First-principles data

1. Mo₃NbAl₂N₂ (space group P3m1, #156): LDA DOS near E_F (about ±0.2 eV) 0.798 states/eV per atom
2. ψ-Au₃In₂: r2SCAN-L DOS near E_F (about ±0.2 eV) 0.284 states/eV per atom
3. Al5N3PAs (space group R3m), on the lattice of Ga5N3PAs: PBEsol (remark: doubtful) DOS near E_F (about ±0.2 eV) 0.112 states/eV per atom
4. K₂Pd (space group P6/mmm, #191): AM05 DOS near E_F (about ±0.2 eV) 0.313 states/eV per atom, mean Fermi speed 7.188 10⁵ m/s, C11 23.87 GPa, C12 24.38 GPa, C13 6.46 GPa, C33 29.17 GPa
5. Rh₇Au₂ (space group P3̄1m, #162): LDA (VWN) DOS near E_F (about ±0.2 eV) 1.687 states/eV per atom
6. In₂CO (space group R3̄m, #166), (0001) biaxial strain, ε_∥ = +1.6%, ε_⊥ = 0: PBEsol DOS near E_F (about ±0.2 eV) 0.137 states/eV per atom, energy relative to the unstrained structure 6.523 meV/atom, mean in-plane stress σ_∥ (positive = tensile) 4.543 GPa
7. Mn₂C (space group P6₃/mmc, #194), lattice fixed to that of Mn₂N: vdW-DF-C09 DOS near E_F (about ±0.2 eV) 0.483 states/eV per atom
8. FePt₆Ni (space group P4/mmm, #123), -2% equibiaxial strain in (001): PBEsol+SOC DOS near E_F (about ±0.2 eV) 1.172 states/eV per atom, highest spin moment of any atom 3.058 Bohr magnetons, largest absolute orbital contribution to an atom's magnetic moment 0.084 Bohr magnetons
9. Nb₆V (space group R3̄, #148), -0.75% equibiaxial strain in (0001): r2SCAN DOS near E_F (about ±0.2 eV) 1.442 states/eV per atom, energy relative to the unstrained structure 1.116 meV/atom, mean in-plane stress σ_∥ (positive = tensile) -1.218 GPa
10. SnMoSSe₃ (space group Pm, #6): r2SCAN DOS near E_F (about ±0.2 eV) 0.328 states/eV per atom
11. Y₂TaAs₃O (space group Immm, #71): LDA DOS near E_F (about ±0.2 eV) 0.176 states/eV per atom
12. PtTaSe4 (space group C2/m): r2SCAN+rVV10 DOS near E_F (about ±0.2 eV) 0.518 states/eV per atom
13. TiCo₄Cu (space group F4̄3m, #216): mBEEF (remark: doubtful) DOS near E_F (about ±0.2 eV) 0.914 states/eV per atom, near-E_F spin polarization -63.96 %, highest spin moment of any atom 1.620 Bohr magnetons
14. CaIn₃ (space group Pm3̄m, #221), lattice fixed to that of CaPb₃: MS2 (remark: doubtful) DOS near E_F (about ±0.2 eV) 0.572 states/eV per atom, mean Fermi speed 8.014 10⁵ m/s
15. WPt3 (space group Pm-3n): LDA DOS near E_F (about ±0.2 eV) 0.324 states/eV per atom
16. AgCeCu2 (space group P63/mmc), on the lattice of MgCeCu2: PBEsol (remark: doubtful: the average over energy may be far from the value at the Fermi level itself, and can even change the other way) DOS near E_F (about ±0.2 eV) 2.057 states/eV per atom
17. Ba2TaO4 (space group I4/mmm), +1.6% uniaxial strain along [001], other dimensions held: r2SCAN+rVV10 DOS near E_F (about ±0.2 eV) 0.306 states/eV per atom, energy relative to the unstrained structure 2.719 meV/atom, σ (uniaxial, tension positive) 3.154 GPa
18. WMn2Ge (space group P4/mmm), +0.75% biaxial strain in the (001) plane: PBEsol DOS near E_F (about ±0.2 eV) 0.454 states/eV per atom, mean Fermi speed 3.363 10⁵ m/s, energy relative to the unstrained structure 2.023 meV/atom, mean in-plane stress σ_∥ (positive = tensile) 3.408 GPa
19. BaPdZn₃ (space group Pm3̄m, #221): HSE06 DOS near E_F (about ±0.2 eV) 0.337 states/eV per atom, Hill-averaged shear modulus G_H 22.35 GPa, Young's modulus (Voigt–Reuss–Hill average) 58.99 GPa, C11 139.6 GPa, C12 11.92 GPa, C44 9.03 GPa
20. SrCd₃Al₂ (space group P6/mmm, #191): PBEsol+D3(BJ) DOS near E_F (about ±0.2 eV) 0.334 states/eV per atom
21. indium bismuthide (space group P6̄m2, #187): r2SCAN (remark: doubtful: the k-mesh, or the interpolation on it, may be too coarse) DOS near E_F (about ±0.2 eV) 0.513 states/eV per atom
22. LaIrPtSi2 (space group P4/nmm): HSE03 DOS near E_F (about ±0.2 eV) 0.272 states/eV per atom
23. Sc₄ZrCd₅ (space group P4/mmm, #123): WC DOS near E_F (about ±0.2 eV) 1.083 states/eV per atom
24. La₂Mo₂C₃ (space group C2/m, #12), -1.5% equibiaxial strain in (100): LAK (remark: doubtful: the average over energy may be far from the value at the Fermi level itself, and can even change the other way) DOS near E_F (about ±0.2 eV) 0.379 states/eV per atom